Br loss from GaFBr⁺ to give GaF⁺ in the gas phase by ωB97M-V//ωB97X-D3(BJ) (remark: not checked against measurements) => ΔE<sub>diss</sub>(0 K) 3.39 eV